DFT results

crystal & symmetry & case & measured & theory & E_vac − E_CBM [eV] \\
\hline
ilmenite-type lithium metaniobate & - & (0001) surface plane, film 9.4 angstroms in thickness & LiNbO3 (R3c): electron affinity = 1.5 eV & PBEsol & 2.7 \\
I-copper tungsten sulfide & - & 2D slab, 2-layer stack & - & LDA & 4.4 \\
AlBiO3 & R-3 & (11-20) surface, 5.0 Å film & - & HSE03 & 2.9 \\
gallium aluminum phosphide (Ga4AlP5) & R3m, No. 160 & (11-20) surface plane, film 5.8 angstroms in thickness & - & vdW-DF-cx & 5.0 \\
platinum ditelluride & P-3m1, No. 164 & (10-10) surface plane, film 3.5 angstroms in thickness & - & r²SCAN+SOC & 4.3 \\
chalcopyrite BeSiN2 & I-42d & (110) surface, 7.2 Å film & - & RPBE & 3.6 \\
SnGe3 & P3m1 & (11-20) surface, 6.2 Å film, hydrogen-capped & - & PBEsol & 3.2 \\
Mg5Se2Te3 & C2/m, No. 12 & (100) surface plane, film 13.7 angstroms in thickness & - & r2SCAN & 3.7 \\
zinc-blende SiGe & F-43m, No. 216 & (110) surface plane, 4.0 Å layer with hydrogen surface passivation & - & PBE & 2.9 \\
SnGeSe2 & P21/m, No. 11 & 2D slab, 2-layer stack & - & vdW-DF-cx & 4.0 \\
SnSi2Ge3 & P3m1, No. 156 & (11-20) surface plane, 6.1 Å layer with hydrogen surface passivation & - & r2SCAN & 3.1 \\
calcium carbodiimide & R-3m, No. 166 & (11-20) surface plane, film 9.3 angstroms in thickness & - & PBE & 1.6 \\
NaLi2Sc3N3Cl3 & Cm, No. 8 & (010) surface plane, film 5.0 angstroms in thickness & - & PBEsol & 2.8 \\
zirconium titanate & C2/m, No. 12 & (100) surface plane, film 12.1 angstroms in thickness & - & PBEsol & 4.3 \\
Sn2SiGe3 & Cm & (010) surface, 8.5 Å film, hydrogen-capped & - & HSE06 & 3.4 \\
In2Al3As4Sb & R3m & (11-20) surface, 6.3 Å film & - & LDA & 4.9 \\